First-principles data

Compound, Space group, Theory, Bulk modulus B_0 [GPa]
Zr2VC2N, No. 164, PET-OMAD-S (machine-learned potential), 252